First-principles data

PET-OMat-S (machine-learned potential) run on Mg4 O8 Si1 W1 (space group P3m1, trigonal) finished: lowest zone-centre optic mode frequency (negative when imaginary) = 52.87 cm-1
r²SCAN run on cubic SbK3 (space group Fm-3m) finished: lowest zone-centre optic mode frequency (negative when imaginary) = 62.36 cm-1
SevenNet-0+D3(BJ) (machine-learned potential) run on K1 Li1 Mn3 O6 (space group C2, monoclinic) finished: lowest zone-centre optic mode frequency (negative when imaginary) = -171.8 cm-1
GFN1-xTB (tight binding) run on As3 Ga2 In1 (space group P3m1, trigonal) finished: lowest zone-centre optic mode frequency (negative when imaginary) = 26.37 cm-1
PBE+D4 run on 2H-gold finished: lowest zone-centre optic mode frequency (negative when imaginary) = 44.19 cm-1
SevenNet-0 (machine-learned potential) run on Pb2ZrNbO6 (space group R3m) finished: lowest zone-centre optic mode frequency (negative when imaginary) = -49.76 cm-1
GGA-PBEsol run on TaSiGe2 (space group P-4m2) finished: lowest zone-centre optic mode frequency (negative when imaginary) = -39.31 cm-1
LDA run on Zn6SnO8 (space group Fm-3m) finished: lowest zone-centre optic mode frequency (negative when imaginary) = 62.04 cm-1
rigid-ion Morse (force field) run on Ca1 O2 Zn1 (space group P3m1, trigonal) finished: lowest zone-centre optic mode frequency (negative when imaginary) = 84.05 cm-1
GGA-PBE run on alpha-quartz SiO2 (space group P3221), -3% biaxial strain in the (0001) plane finished: lowest zone-centre optic mode frequency (negative when imaginary) = 129.4 cm-1
GGA-PBE run on Cd2 Cl1 P1 (space group P3m1, trigonal) finished: lowest zone-centre optic mode frequency (negative when imaginary) = 33.57 cm-1
SevenNet-0 (machine-learned potential) run on magnesium silicon nitride (MgSiN2) (space group R3m, rhombohedral), +3% (0001) biaxial strain finished: lowest zone-centre optic mode frequency (negative when imaginary) = 213.2 cm-1
GGA-PBE run on cadmoselite (cadmium(II) selenide) finished: lowest zone-centre optic mode frequency (negative when imaginary) = 35.11 cm-1
GGA-PBE run on Cd4 O4 Sb1 Y1 (space group P4/mmm, tetragonal) finished: lowest zone-centre optic mode frequency (negative when imaginary) = 37.45 cm-1
GGA-PBEsol run on Cd1 Te2 Zn1 (space group P3m1, trigonal) finished: lowest zone-centre optic mode frequency (negative when imaginary) = 30.71 cm-1
GGA-PBE run on wurtzite InN (space group P63mc) finished: lowest zone-centre optic mode frequency (negative when imaginary) = 83.31 cm-1